DFT results

Formula & Symmetry & System & Functional & Distance from vanadium to the furthest atom in its first coordination sphere [Å] & Average transverse strain [%] \\
\hline
Pt2Mo-type VNi2 & Immm & +4.5% uniaxial strain along [100] & PBEsol & 2.610 & -1.594 \\